wurtzite AlN (space group P63mc), Hf on Al's site next to a vacancy of Al, charge -1, spin 1/2, about C1 symmetry, nucleus: Al with 4 N at 1.87 to 1.89 Å, 1.89 Å from the atom with the most spin / r²SCAN on HSE06 geometries (remark: the isotropic part lacks core polarization) / ²⁷Al Fermi contact coupling A_iso -25.7 MHz / ²⁷Al anisotropic hyperfine constant b (A∥ = a + 2b) 1.01 MHz
α-alumina, Na atom occupying an Al lattice site, charge 0, spin 1, about C1 symmetry, nucleus: Al with 6 O at 1.81 to 2.02 Å, 1.88 Å from the atom with the most spin, mean of 2 alike / PBEsol on HSE06 geometries (remark: the isotropic part lacks core polarization) / ²⁷Al Fermi contact coupling A_iso -8.93 MHz / ²⁷Al anisotropic hyperfine constant b (A∥ = a + 2b) 0.27 MHz